{"compound": "substrate-free ZrO₂ film with a thickness of 8 cation layers, cut parallel to the (101) plane of the polar Pca21 crystal", "system": "polar axis c, with 1 × (3 O replaced by 2 N) on each face per 37 Å² cell, faces named by its polarization as cut", "method": "r²SCAN+rVV10", "remark": "not checked against measurements; the film left that phase as it relaxed, and what it became depends on the search", "excess energy per surface area (mean of both faces, relative to the crystal and free NH3 and H2O at 0 K) [J/m²]": 3.923, "energy relative to the bulk monoclinic (P21/c) phase and free NH3 and H2O at 0 K [meV per cation]": 1169.8, "energy change from the bare film (per 3 O replaced by 2 N, taking up NH3 and giving off H2O, negative if favorable) [eV]": 4.120, "vacuum level at the polarization's positive face minus that at its negative face [eV]": -0.05}
{"compound": "free-standing (001) slab of tetragonal (P42/nmc) Hf₀.₅Zr₀.₅O₂ with 6 cation layers", "system": "indexed on a 3.6 × 3.6 × 5.2 Å cell, Hf and Zr in alternate planes, with 1 × (O replaced by 2 F) on each face per 26 Å² cell", "method": "LDA on r²SCAN+rVV10 geometries", "remark": "not checked against measurements; the film left that phase as it relaxed, and what it became depends on the search", "excess energy per surface area (mean of both faces, relative to the crystal and free HF and H2O at 0 K) [J/m²]": -0.242, "energy relative to the bulk monoclinic (P21/c) phase and free HF and H2O at 0 K [meV per cation]": 19.9, "energy change from the bare film (per O replaced by 2 F, taking up HF and giving off H2O, negative if favorable) [eV]": -3.114, "magnitude of the difference between its faces' vacuum levels [eV]": 0.00}
{"compound": "suspended 4-cation-layer-thick membrane cut parallel to the (101) plane of polar orthorhombic HfO₂ (Pmn2_1)", "system": "indexed on a 3.4 × 5.1 × 3.8 Å cell, bare, faces named by its polarization as cut", "method": "one-shot HSE06 on r²SCAN+rVV10 orbitals and geometries", "remark": "not checked against measurements; the film left that phase as it relaxed, and what it became depends on the search", "excess energy per surface area (mean of both faces, relative to the crystal) [J/m²]": 1.245, "energy relative to the bulk monoclinic (P21/c) phase [meV per cation]": 644.0}